DFT results

SnCa6Sr6Si5 in P-6, -1.5% biaxial strain in the (0001) plane | vdW-DF3-opt2 | volume 30 Å³/atom
In4P2BiSb in Pmm2 | AM05 | volume 31 Å³/atom
L21 InNi2U, +1.2% biaxial strain in the (001) plane | r2SCAN+rVV10 | volume 17 Å³/atom
ZnCaPH in P63mc | LDA | volume 16 Å³/atom